Computed values

According to SevenNet-l3i5 (machine-learned potential), trigonal Cd2MgS2Te (space group P3m1) (+3% biaxial strain in the (0001) plane) has a strain energy of 11.84 meV/atom and a mean biaxial stress (tension positive) of 2.178 GPa.
At the PBEsol level, tetragonal Pd2Ti (space group I4/mmm) (+1% uniaxial strain along [100]) (remark: doubtful) shows a strain energy of -2.099 meV/atom.